{"formula": "PtY5Se4", "sg": "Fmmm", "case": "P at the Se position (P_Se) (site 1 of 2), 1 in 12", "xc": "r2SCAN", "lattice constant a [Å]": 5.743, "lattice constant b [Å]": 5.744, "lattice constant c [Å]": 29.18, "mean distance from the doped site to its 6 nearest neighbours [Å]": 2.830, "change in volume per atom [%]": -0.658}
{"formula": "CuTl2Cl2Br2", "sg": "I4/mmm", "xc": "PBEsol", "lattice constant a [Å]": 4.793, "lattice constant c [Å]": 15.86, "density [g/cm³]": 6.410, "mean distance to the nearest neighbour [Å]": 2.666, "mean distance from Tl to its 9 nearest neighbours [Å]": 3.313}
{"formula": "Sc2S", "sg": "P6_3/mmc", "xc": "r2SCAN", "lattice constant a [Å]": 3.491, "lattice constant c [Å]": 11.93, "density [g/cm³]": 3.217, "mean distance to the nearest neighbour [Å]": 2.626, "shortest distance between two atoms [Å]": 2.626}
{"formula": "B-tantalum(V) oxide", "sg": "C2/c", "case": "Te at the Ta position (Te_Ta), 1 in 8", "xc": "r2SCAN", "lattice constant a [Å]": 12.86, "lattice constant b [Å]": 4.883, "lattice constant c [Å]": 5.544, "mean distance from the doped site to its 6 nearest neighbours [Å]": 2.051, "change in volume per atom [%]": 0.897}